DFT results

the reaction SiHC(CH3)(NCH3)2* → SiC(CH3)(NCH3)2* + H* on Ni(111) / rev-vdW-DF2 (remark: the saddle is mainly another motion than the bond's breaking; further bonds break past the saddle) / d(Si–H) at the transition state for the bond being cleaved: 1.55 angstrom / ν‡ (magnitude of the imaginary frequency, fixed slab): 387 cm^-1 / Bader charge on the adsorbate in the transition state (net): -0.33 e / ZPE correction to E$_{a}$,fwd: -0.02 eV
SiH$_{2}$Cl$_{2}$* → SiHCl$_{2}$* + H* on the Si-terminated NiSi$_{2}$(111) surface with 1.7 PF$_{3}$/nm² preadsorbed, 1.15 nm² surface supercell / rev-vdW-DF2 / d(Si–H) at the transition state for the bond being cleaved: 1.61 angstrom / ν‡ (magnitude of the imaginary frequency, fixed slab): 250 cm^-1 / Bader charge on the adsorbate in the transition state (net): -0.31 e / ZPE correction to E$_{a}$,fwd: -0.09 eV